First-principles data

DFT-r2SCAN run on IrCoCu2Al6 in P3m1, Pt substituting for Ir, 1 in 4 finished: substitution energy = -0.28 eV
DFT-r2SCAN run on LaPtBN in P4/nmm, Zr substituting for La, 1 in 8 finished: substitution energy = 1.40 eV
r2SCAN+SOC run on tetragonal Si₄C in I4₁/amd, Si-site As (As_Si) (next to 2 C), 1 in 40 (remark: doubtful: it includes the strain energy of another functional's geometry) finished: substitution energy = 0.83 eV
DFT-PBEsol run on tetragonal SrGa₂Al₆ in P4/mmm, Al-site Ni (Ni_Al) (site 2 of 3), 1 in 24 (remark: doubtful) finished: substitution energy = -0.58 eV
optPBE-vdW run on hexagonal Sc₂ZrAl₆ in P6/mmm, Zr-site Ta (Ta_Zr), 1 in 6 finished: substitution energy = 1.36 eV
DFT-r2SCAN run on Ca2SnGeTe4 in P2/m, Ga substituting for Sn, 1 in 4 finished: substitution energy = 0.61 eV
DFT-r2SCAN run on zinc-blende ZnO, Zn-site Pd (Pd_Zn), 1 in 16 finished: substitution energy = 4.52 eV
DFT-PBEsol run on Zr6FeBi2 in P31m, Sn substituting for Bi, 1 in 6 finished: substitution energy = -0.29 eV
DFT-HSE06 run on ScCo2ZnGe2 in P-3m1, Ga substituting for Zn, 1 in 6 finished: substitution energy = -0.21 eV
DFT-HSE06 run on orthorhombic lead zirconate (PbZrO₃) in Imma, Pb-site Ga (Ga_Pb), 1 in 8 (remark: doubtful: it includes the strain energy of another functional's geometry) finished: substitution energy = 1.55 eV
DFT-r2SCAN run on triclinic lanthanum disilicate (La₂Si₂O₇) in P1, O-site S (S_O) (site 1 of 14), 1 in 28 (remark: doubtful: the cell isn't fully relaxed) finished: substitution energy = 3.44 eV
DFT-PBEsol run on Ba2Ga3Al4Ge in P-4m2, Cu substituting for Ge, 1 in 4 finished: substitution energy = 0.40 eV
DFT-PBEsol run on tetragonal BaLaFeNbO₆ in I-4, O-site N (N_O) (6-fold site), 1 in 24 finished: substitution energy = 3.00 eV
PET-OMAD-S (machine-learned potential) run on Y3Fe2Ge7 in P2/m, Si substituting for Ge (site 4 of 4), 1 in 14 finished: substitution energy = -0.20 eV
r2SCAN+SOC run on Ca3GaO in Pm-3m, Cd substituting for Ga, 1 in 8 (remark: doubtful) finished: substitution energy = 0.63 eV
SevenNet-l3i5 (machine-learned potential) run on trigonal Ni₂In₃ in P-3m1, In-site Zr (Zr_In) (11-fold site), 1 in 27 finished: substitution energy = -0.37 eV
GAM run on M'-YTaO4 in P2/c, Ru substituting for Ta, 1 in 4 (remark: doubtful: it includes the strain energy of another functional's geometry) finished: substitution energy = 7.08 eV
vdW-DF-C09 run on MgTiIrGa in F-43m, Ta substituting for Ti, 1 in 16 (remark: doubtful: it includes the strain energy of another functional's geometry) finished: substitution energy = 1.61 eV
DFT-r2SCAN run on trigonal ordered Ba₀.₅Ca₀.₅ZnGa in P-3m1, Ga-site Al (Al_Ga), 1 in 8 finished: substitution energy = 0.48 eV
DFT-HSE06 run on trigonal HfMoN₂ in P312, Mo-site In (In_Mo) (site 3 of 3), 1 in 9 finished: substitution energy = 3.12 eV
DFT-r2SCAN run on hexagonal Ti₅CuSb₃ in P6₃/mcm, Sb-site As (As_Sb), 1 in 12 finished: substitution energy = -0.67 eV
PET-OMAD-S (machine-learned potential) run on InGa2AsSb2 in P3m1, Si substituting for Ga (site 2 of 4), 1 in 12 finished: substitution energy = 0.78 eV
OFR2 run on orthorhombic La₃Ga₃Al₈ in Immm, Ga-site Hg (Hg_Ga) (10-fold site), 1 in 9 (remark: doubtful: it includes the strain energy of another functional's geometry) finished: substitution energy = 0.11 eV
AM05 run on monoclinic MnRhBi₃ in C2/m, Mn-site Re (Re_Mn) (10-fold site), 1 in 6 (remark: doubtful: it includes the strain energy of another functional's geometry) finished: substitution energy = 1.89 eV
r2SCAN+SOC run on CaAg2In5 in Immm, Li substituting for Ag, 1 in 6 (remark: doubtful: it includes the strain energy of another functional's geometry) finished: substitution energy = -0.33 eV
r2SCAN+SOC run on TiRuRhAl in F-43m, Ga substituting for Al, 1 in 8 finished: substitution energy = 0.61 eV
r2SCAN+D3(BJ)-ATM run on enargite-type copper thiophosphate, S-site Sb (Sb_S) (site 1 of 3), 1 in 16 finished: substitution energy = 2.31 eV
DFT-HSE06 run on La2Pd4As3P in P-4m2, Au substituting for Pd (site 1 of 3), 1 in 16 finished: substitution energy = 1.01 eV
rev-vdW-DF2 run on tetragonal TiNb₂Mo₃ in P4/mmm, Nb-site Ta (Ta_Nb), 1 in 8 (remark: doubtful: it includes the strain energy of another functional's geometry) finished: substitution energy = -0.13 eV
DFT (LDA) run on trigonal In₂Ga₄As₃Sb₃ in P31m, In-site Pb (Pb_In), 1 in 6 (remark: doubtful: it includes the strain energy of another functional's geometry) finished: substitution energy = 1.00 eV
DFT-HSE06 run on Hf2S in P-3m1, Mo substituting for Hf, 1 in 18 finished: substitution energy = 2.62 eV
DFT-r2SCAN run on tetragonal RbGdTe₄ in P4/nbm, Gd-site Zr (Zr_Gd), 1 in 4 finished: substitution energy = 1.72 eV